Computed values

compound	symmetry	system	theory	remark	result
non-crystalline In–Ga–Zn oxide with [In]:[Ga]:[Zn] = 1:3:2	-	In atom (neighbours O at 2.13, 2.16, 2.17 and 2.17 Å; nearest metal Ga at 3.03 Å; 2.0 Å from the defect) with the most spin in its sphere at an O vacancy (charge +1; the missing O was bonded to 2 In and 2 Zn; nearest metals In at 2.0 Å, Zn at 2.1 Å, Zn at 2.3 Å, In at 2.8 Å and Zn at 3.2 Å)	r²SCAN	a learned potential made the glass; this form is never the stable one in HSE06	s-channel spin population in the atom's projector augmented-wave sphere 0.117 electrons; α minus β p-electron population in the atom's PAW sphere 0.070 electrons; local d spin magnetization in the PAW sphere 0.008 electrons
gaseous HfCl(OH)2	-	name: chlorodihydroxohafnium	binary-encounter-Bethe (BEB) theory on Hartree-Fock orbitals with an ωB97M-V threshold	not checked against measurements; Hartree-Fock's electronic state may differ from DFT's	Maxwellian electron-impact ionization rate coefficient at Te = 2 eV 6e-16 m³/s; Maxwellian electron-impact ionization rate coefficient at Te = 3 eV 3.3e-15 m³/s; Maxwellian electron-impact ionization rate coefficient at Te = 5 eV 1.7e-14 m³/s; Maxwellian electron-impact ionization rate coefficient at Te = 10 eV 8e-14 m³/s
monoclinic (P21/c) Hf0.5Zr0.5O2 with Sn on 6.25% of the cation sites and uncompensated vacancies on 1.56% of the O sites	-	stress-free, one quasi-random Hf15Zr15Sn2O63 cell	r²SCAN	not checked against measurements	orientationally averaged static dielectric constant, clamped cell 19.5; one third of the trace of the optical dielectric tensor 4.80; smallest principal component of the clamped static dielectric tensor 16.1; second-largest principal static permittivity at constant strain 20.3; ε_max^S (static, largest principal value) 22.1
non-crystalline In–Ga–Zn oxide with [In]:[Ga]:[Zn] = 5:1:6	-	Zn atom (neighbours O at 1.92, 1.94 and 1.99 Å; H at 1.79 Å; nearest metal Ga at 3.06 Å; 1.79 Å from the defect) at interstitial H (charge 0; as H on metal; nearest metals Zn at 1.7 Å, Zn at 1.8 Å, Ga at 2.9 Å, In at 3.0 Å and Zn at 3.1 Å)	LAK on r²SCAN geometries	a learned potential made the glass; the structure isn't a minimum in HSE06; this form is never the stable one in HSE06	s-channel spin population in the atom's projector augmented-wave sphere -0.009 electrons; α minus β p-electron population in the atom's PAW sphere 0.007 electrons; local d spin magnetization in the PAW sphere 0.052 electrons
Co substituting for Si at the coincidence interface of Si-terminated CoSi2(111) with Ti(0001)	-	one antisite atom per 0.86 nm², matched at 7:12 surface cells, rotated by 10.9°, Ti strained by -2.2% and -2.2%	RPBE	the same calculation in r2SCAN missed its lab check; an idealized interface, with no sites tried inside the Ti; the partner has distorted; the interface was relaxed in a higher electronic state; the conductor would break within itself first	antisite-induced change in work of separation (Rice–Wang, per atom, antisite on the Ti fracture surface, negative if embrittling) 0.26 eV
gas-phase EI fragmentation HOCH₂CH₂OH + e⁻ → [CH₂OH]⁺ + CH₂OH + 2e⁻	-	parent molecule: ethylene glycol	PBE0-D3(BJ)//ωB97X-D3(BJ)	-	reaction threshold energy from thermochemistry at 0 K 11.08 eV
V_O–H complex near the a-Al₂O₃/bixbyite In₂O₃(001) interface	-	depth in a-Al₂O₃ = 0.1 Å, relative to interface 1	r²SCAN	one site in one model; a nearby site is lower; a lower state of another sort isn't counted; a lower structure may be missing; the passivant doesn't stay bonded at the defect; not checked against measurements	energy released on binding a free H atom, with the defect in charge state +2 both before and after 2.67 eV; H binding energy Eb (vs. free atom, EF at the bixbyite In₂O₃ VBM, positive = bound) 4.42 eV; BE w.r.t. free H atom (positive = bound, midgap EF in bixbyite In₂O₃) 3.59 eV; Eb vs. free H atom (EF = Ec of bixbyite In₂O₃, > 0 if bound) 2.76 eV
amorphous In-Ga-Zn oxide (In:Ga:Zn = 1:3:6)	-	Ga atom (bonded to 4 O; 3.75 Å from the defect) at interstitial H (charge +1; as a hydroxyl; nearest metals Ga at 2.4 Å, Zn at 2.4 Å, Ga at 2.6 Å, In at 2.9 Å and Ga at 3.1 Å)	r²SCAN	not checked against measurements; a learned potential made the glass; without the cell's charged background, about 0.2 eV higher per unit of positive charge; with the core hole its sign may differ	initial-state Ga 1s core-level binding energy shift relative to the Ga average in the defect-free film 0.45 eV; initial-state contribution to the Ga 1s binding energy shift, referenced to the same atom with no defect present 0.08 eV
a-Ga-Zn-O (cation ratio Ga:Zn = 2:1)	-	O atom (bonded to 2 Ga and 2 Zn at 1.90 to 2.16 Å), no defects, quench #1	LAK on r²SCAN geometries	such values missed their lab check; a learned potential made the glass	nuclear quadrupole coupling constant C_Q of ¹⁷O 4.10 MHz
gas-phase ion-pair formation e⁻ + InCl2(NHtBu) → InCl(NHtBu)⁺ + Cl⁻ + e⁻	-	-	r²SCAN-D4//ωB97X-D3(BJ)	not checked against measurements	reaction threshold energy from thermochemistry at 0 K 7.20 eV
anatase TiO₂ supercell of 8 formula units with 1 Ti replaced by Sc and 1 Li added interstitially	-	minimum-energy configuration among those examined, at zero applied stress	r²SCAN+rVV10	this method missed its lab check; these methods wrongly put other TiO2 phases below rutile	energy with the rutile phase taken as zero -30.8 meV per formula unit
clean AlN(10-10)	-	etch step SOCl2(g) → Cl (on 1 Al) + SOCl (on 1 Al and 1 N) (SOCl2 breaking its S-Cl bond), cell area 0.93 nm²	r²SCAN+rVV10	not checked against measurements; no saddle was found	E_act (measured from the beginning of the reaction pathway) 0.00 eV
wurtzite GaN with Dy on 16.7% of the cation sites	-	stress-free, one quasi-random Ga40Dy8N48 cell	r²SCAN+rVV10	-	mass per unit volume 6.717 g/cc; effective polar optical phonon frequency in the plane normal to c 518 cm^-1; effective polar phonon frequency parallel to c 467 cm^-1
gas-phase reaction Zr(MeCp)(OtBu)3 → Zr(MeCp)(OH)(OtBu)2 + Me2C=CH2	-	-	transition-state theory on ωB97M(2)//PBE0-D3(BJ)	not checked against measurements	log10 of the HPL rate constant k∞ in s⁻¹ at 200 °C -14.6; log10 of the HPL rate constant k∞ in s⁻¹ at 300 °C -9.7; log10 of the HPL rate constant k∞ in s⁻¹ at 400 °C -6.3
OH-terminated amorphous SiO₂ (4.1 OH nm⁻²)	-	(1-ethyl-1,4-cyclohexadiene)(ethylbenzene)ruthenium adsorbed on a full inhibitor layer of trimethoxy(propyl)silane (bound by Si(nPr)(OMe)3 + H* → SiC5H13O2* + CH4O; 2.8 per nm²), surface cell area 1.45 nm²	r²SCAN+rVV10	crowded by its periodic images; one patch of a glass that a learned potential made; the slab has a lower form	shortest distance from the molecule's H to an inhibitor's C 2.58 Å; height of the precursor's Ru relative to the undisturbed layer's topmost non-H atom 2.5 Å; Q_Bader(adsorbate) 0.01 e
amorphous In-Zn oxide (In:Zn = 1:3)	-	O atom (of a hydroxyl; neighbours Zn at 2.05 Å (which has 4 O), In at 2.21 Å (6 O), Zn at 2.25 Å (5 O); H at 0.989 Å; 0.99 Å from the defect) at interstitial H (charge -1; as a hydroxyl; nearest metals Zn at 2.0 Å, Zn at 2.2 Å, Zn at 2.6 Å, In at 2.6 Å and Zn at 2.7 Å)	r²SCAN	such values missed their lab check; a learned potential made the glass; it may ionize in a larger cell; metals trap two of the electrons, and in HSE06 such forms are almost never as stable as charge +1	nuclear quadrupole coupling constant C_Q of ¹⁷O -4.65 MHz; electric field gradient asymmetry parameter 0.31
rutile TiO₂	-	titanium-site chromium	DD-RSH-CAM	this method missed its lab check	lower end of the stable charge-state range -2 e
the gas-phase dissociation SiHFBr2⁺ → SiFBr2⁺ + H	-	-	ωB97M-V//ωB97X-D3(BJ)	not checked against measurements	E_diss at 0 K 1.17 eV
C absorbed interstitially just under the Si-terminated Mo₃Si(110) surface	-	1.5 C/nm², most stable site at depth ≤ 2.15 Å	BEEF-vdW on rescaled rev-vdW-DF2 geometries	the same calculation in rev-vdW-DF2 missed its lab check on pure metals	absorption energy (C referenced to gas-phase CH₄ − 2 H₂, negative = exothermic) 2.59 eV; relative energy vs. surface C 0.11 eV
low-density amorphous structure of InGaZnO₄ at 5.24 grams per cubic centimetre	-	Zn atom (bonded to 3 O; to 4 O without the defect; 1.71 Å from the defect) at an O vacancy (charge 0; the missing O was bonded to 1 In and 2 Zn; nearest metals In at 1.7 Å, Zn at 1.7 Å, Zn at 2.9 Å, Ga at 3.1 Å and Ga at 3.3 Å)	r²SCAN	such values missed their lab check; a learned potential made the glass	C_Q(⁶⁷Zn) 19.1 MHz; electric field gradient asymmetry parameter 0.32
AlHI₂(ads) → AlHI(ads) + I(ads) on IrAl(110) with mixed Al/Ir termination	-	-	rev-vdW-DF2	this method puts whole depositions too far uphill; a bond is so stretched that an adsorbate may be little more than its pieces	ΔE of reaction with adsorbates at infinite separation -0.46 eV
N–I pair (neutral atoms, isolated)	-	lowest electronic state obtained, classical binary collision, repulsive part of the potential only, nitrogen on iodine at rest, incident energy in the lab frame	scalar-relativistic r²SCAN	not checked against measurements	nuclear contribution to the stopping cross section at 111 eV 62.8 eV Å²; nuclear contribution to the stopping cross section at 333 eV 109 eV Å²; nuclear contribution to the stopping cross section at 1110 eV 172 eV Å²; nuclear contribution to the stopping cross section at 3331 eV 229 eV Å²
amorphous Si3N4 with 4.3 NH2 and 4.3 NH per nm²	-	reaction N-H* + PH3 → N-PH2* + H2, 1.16 nm² cell, gas at 10 Pa	transition-state theory on HSE06-D3(BJ)//r²SCAN+rVV10	r2SCAN+rVV10 missed its lab check on sticking probabilities; its edge-sharing tetrahedra may be unusually reactive; one patch of a glass that a learned potential made; the slab has a lower form	log10 of the net rate per site in s⁻¹ at 150 °C, for this reaction in the absence of competing ones -23.0; log10 of the net rate per site in s⁻¹ at 250 °C, for this reaction in the absence of competing ones -18.5; log10 of the net rate per site in s⁻¹ at 350 °C, for this reaction in the absence of competing ones -15.5; log10 of the net rate per site in s⁻¹ at 450 °C, for this reaction in the absence of competing ones -13.3
Hf0.5Zr0.5O2/SiO2 on Si(001)	-	O atom (bonded to 1 Zr at 2.01 Å and 2 Hf at 2.05 to 2.21 Å; 4.6 Å into the amorphous Hf0.5Zr0.5O2 from the SiO2/Hf0.5Zr0.5O2 interface nearest the channel's upper face) in a stack	PBEsol ΔSCF on HSE06 geometries	atoms' shifts narrowly missed their lab check; one small model of the interface; a final state kept from drawing electrons into an empty level; includes this model's interface dipole	ΔBE(O 1s) vs. the interior mean of the a-SiO₂ on the channel's top surface -1.12 eV; initial-state component of the O 1s binding-energy shift, referenced to the average peak position inside the a-SiO₂ on the channel's top surface 0.20 eV; screening contribution to the O 1s binding-energy shift, referenced to the average inside the amorphous SiO₂ on top of the channel -1.32 eV
a-In-Zn-O (cation ratio In:Zn = 1:5)	-	O atom (bonded to 1 In and 3 Zn at 1.92 to 2.11 Å), no defects, quench #1	LAK on r²SCAN geometries	such values missed their lab check; a learned potential made the glass	nuclear quadrupole coupling constant C_Q of ¹⁷O -1.91 MHz
a single Mo adatom at a close-packed step, with In in every second site of its edge, of Mo(110)	-	-	transition-state theory on r²SCAN+rVV10	this method missed its lab check on barriers; the adatom is metastable, as it's lower once it enters or rearranges the surface; the slab's magnetism may be an artefact; the added element's arrangement is assumed	terrace site-to-site jump frequency per path at 25 °C 320 s⁻¹; terrace site-to-site jump frequency per path at 100 °C 29000 s⁻¹; terrace site-to-site jump frequency per path at 250 °C 5e+06 s⁻¹; terrace site-to-site jump frequency per path at 400 °C 8.7e+07 s⁻¹
a-Ga-Zn-O (cation ratio Ga:Zn = 1:1)	-	O atom (neighbours Ga at 1.82 Å (which has 4 O), Zn at 1.92 Å (4 O), Zn at 1.97 Å (4 O); 2.42 Å from the defect) at interstitial H (charge 0; as H on metal; nearest metals Zn at 1.8 Å, Zn at 1.9 Å, Zn at 2.2 Å, Zn at 2.6 Å and Zn at 2.8 Å)	LAK on r²SCAN geometries	a learned potential made the glass; the structure isn't a minimum in HSE06; this form is never the stable one in HSE06	s-channel spin population in the atom's projector augmented-wave sphere 0.005 electrons; α minus β p-electron population in the atom's PAW sphere 0.100 electrons
scandium substituted on the hafnium site at the 180° domain wall on (010) in ferroelectric Pca2_1 HfO₂	-	same tetragonal distortion in both domains, no polar-layer offset, q = -1, defect at nonpolar parent coordinates (0, 0, 0), 53 Å² of DW per defect, DW motion without O leaving its cation tetrahedron	r²SCAN+rVV10	not checked against measurements; uncorrected for its images' field, which can attract the wall	energy barrier for the DW to step through the point defect, easy direction of motion 0.201 eV; harder-direction activation barrier for a domain-wall step across the defect 0.303 eV; Ea for domain-wall motion past the defect (overall, easy direction) 0.442 eV; overall migration barrier of the domain wall past the defect in the harder direction 0.442 eV
W	Im-3m	interstitial F at the ⟨100⟩ edge dislocation, Burgers vector ⟨100⟩, line along ⟨011⟩, glide plane (011), one defect per 8.9 Å of line	r²SCAN on PBEsol geometries	this method missed its lab check	defect–dislocation binding energy, positive for attraction 5.07 eV
Heusler Ni2HfAl	Fm-3m	-	LAK	not checked against measurements	Fermi surface area (both spin channels included) 31.3 Å⁻²; mean Fermi velocity vF 4.21 ×10⁵ m/s; g(EF), electronic density of states per atom at the Fermi level 0.668 states/(eV atom)
rutile TiO₂ supercell (8 formula units) containing 1 oxygen vacancy and 2 Sc substituting for Ti	-	film orientation: (110), biaxial strain: +2%, configuration: lowest-energy found, space group: Imm2, axes: ideal rutile (a ≤ b), single domain, T: 0 K, strain fixed	LDA	the same calculation in r2SCAN+rVV10 missed its lab check; functionals disagree on whether it's polar; for one orientation of the dopants; r2SCAN+rVV10 missed a lab check of how strain shifts anatase's soft mode; undoped rutile TiO2 comes out much too soft	induced out-of-plane polarisation at a field of 1 MV/cm, in the softer sense 2.27 μC/cm²; out-of-plane energy storage density at 1 MV/cm (softer polarity) 1.16 J/cm³
Sn-doped t-ZrO₂ (P42/nmc) with 3.12% cation substitution and 3.12% of O sites vacant, the vacancies left uncompensated	-	zero external stress, random alloy modelled by one Zr₃₁SnO₆₂ SQS	r²SCAN	not checked against measurements	one third of the trace of the optical dielectric tensor 5.41